Q: What does DFT (r2SCAN) give for Ge6LaMn6 (Immm, #71)?
A: The number of 5d electrons per lanthanum atom in filled states is 2.6, the occupied La 5d band centre relative to E_F is -3.33 eV, the number of 4f electrons per lanthanum atom in filled states is 0.2, the occupied La 4f band centre relative to E_F is -2.00 eV, the number of 3d electrons per manganese atom in filled states is 5.7 and the occupied Mn 3d band centre relative to E_F is -2.91 eV.

Q: What does DFT (r2SCAN) give for BiGe5Y8 (I-4, #82)?
A: The number of 6s electrons per bismuth atom in filled states is 1.6, the occupied Bi 6s band centre relative to E_F is -11.63 eV, the number of 6p electrons per bismuth atom in filled states is 3.8 and the occupied Bi 6p band centre relative to E_F is -3.10 eV.

Q: What does r2SCAN+rVV10 give for Ba2SnGeSe5 (Cmc21)?
A: The number of 5p electrons per barium atom in filled states is 6.0, the occupied Ba 5p band centre relative to E_F is -12.93 eV, the number of 5s electrons per tin atom in filled states is 1.8, the occupied Sn 5s band centre relative to E_F is -5.71 eV, the number of 5p electrons per tin atom in filled states is 1.8 and the number of 4s electrons per germanium atom in filled states is 1.4.

Q: What does DFT (r2SCAN) give for Ga3Y5 (P63/mcm, #193)?
A: The number of 4d electrons per yttrium atom in filled states is 1.9, the occupied Y 4d band centre relative to E_F is -1.27 eV, the number of 4s electrons per gallium atom in filled states is 1.2, the occupied Ga 4s band centre relative to E_F is -5.81 eV, the number of 4p electrons per gallium atom in filled states is 2.6 and the occupied Ga 4p band centre relative to E_F is -1.16 eV.